{"compound": "CH₃C(CH)CC(CH₂)CH₃ adsorbed on the Ru(101̄1) surface", "method": "optB88-vdW//rev-vdW-DF2", "remark": "the same calculation in rev-vdW-DF2 missed its lab check", "energy of formation from CH₄(g) and H₂(g) [eV]": 4.36}